Relaxed structures from a DFT study of H2O2 adsorbed on bare In0.5Ga0.5As(110)

They can include metastable forms and reference structures, such as a clean host or a free molecule. Learned potentials proposed many of the starting structures, and made any amorphous part.

A slab (As30Ga15H2In15O2), relaxed in r2SCAN+rVV10 with the first 24 atoms held:
64
Lattice="10.1604 0 0 -0.0606 14.3474 0 0 0 26" pbc="T T F"
As 9.29 2.441 5
As 2.495 7.223 5.001
As 5.863 12.005 5.002
As 2.868 0.101 5.187
As 6.235 4.884 5.186
As 9.6 9.665 5.185
In 0.324 0.246 5.726
In 3.692 5.027 5.726
In 7.057 9.808 5.729
Ga 7.025 2.679 5.833
Ga 0.23 7.46 5.834
Ga 3.598 12.243 5.835
As 5.894 1.146 7.337
In 0.028 3.471 7.277
As 9.26 5.927 7.338
In 3.393 8.253 7.279
As 2.467 10.711 7.339
In 6.761 13.036 7.279
Ga 3.418 1.101 7.382
Ga 6.785 5.884 7.382
Ga -0.008 10.668 7.379
As 2.648 3.445 7.492
As 6.013 8.226 7.495
As 9.381 13.01 7.493
As 2.558 0 9.447
As 5.929 4.773 9.436
As 9.293 9.535 9.431
In 6.857 2.323 9.476
As 9.479 2.281 9.538
Ga 3.446 4.671 9.503
In 0.053 7.071 9.498
As 2.683 7.05 9.541
Ga 6.816 9.451 9.485
As 6.029 11.805 9.504
In 3.405 11.898 9.473
Ga 0.017 14.267 9.487
Ga 6.842 13.126 11.415
As 2.533 3.518 11.499
As 5.914 8.258 11.469
As 9.296 13.108 11.5
As 6.096 1.067 11.602
Ga 0.06 3.432 11.631
As 9.425 5.787 11.642
Ga 3.442 8.216 11.611
As 2.626 10.572 11.606
In 3.483 1.068 11.699
In 6.789 5.756 11.748
In -0.005 10.632 11.674
Ga 0.367 7.338 13.138
Ga 3.471 12.209 13.16
In 0.266 0.311 13.305
In 3.7 4.997 13.293
In 7.157 9.606 13.28
As 5.931 11.96 13.432
Ga 7.01 2.327 13.531
As 9.462 2.636 13.808
As 2.698 7.362 13.795
As 6.144 4.611 14.017
As 9.608 9.427 14.005
As 2.693 14.279 14.022
O 6.432 1.099 14.812
O 6.55 12.831 14.844
H 6.443 13.83 14.767
H 6.477 1.42 15.717
